| compound | symmetry | system | functional | remark | result |
|---|---|---|---|---|---|
| AgAlSSe | R3m, no. 160 | substitutional Sb on the Se site, under +3% of biaxial strain in the (0001) plane (on the ordered crystal's own axes), 1 in 7 | DFT-PBE | - | unit cell dimension a 4.208 Å; c-axis lattice parameter 19.82 Å; ⟨dNN⟩ (dopant site, 4-fold coordination) 2.717 Å; change in cell volume per atom 1.329 % |
| B3 AlP | - | (110) facet, 15.5 Å film | PET-MAD-S 1.6 (machine-learned potential) | - | surface formation energy 1.0 J m⁻² |
| CsLiTeO4 | I-4, no. 82 | (100) facet, 15.1 Å film | DFT-PBE | - | surface formation energy 0.2 J m⁻² |
| Ti3Nb2N5 | I4/mmm | - | PET-OMAD-S (machine-learned potential) | - | lowest zone-centre optic mode frequency (negative when imaginary) 106.9 cm-1 |
| WMoB2 | I-4m2 | - | MACE-MPA-0 (machine-learned potential) | - | volume 10 Å3/atom |
| TaNbAl6 | C2/m | - | DFT-PBEsol | - | mean density of states in a window of roughly ±0.4 eV centred on EF 0.165 states/eV per atom |
| W3Fe3Ge2 (tungsten iron germanide) | Pmmm, no. 47 | - | SevenNet-0 (machine-learned potential) | doubtful: it relaxed to a cell whose proportions differ from the given one's by over 8% | volume 14 Å3/atom |
| TaSiC2 | P63mc, no. 186 | (11-20) facet, 8.0 Å film | DFT-PBEsol | - | electron work function 4.0 eV |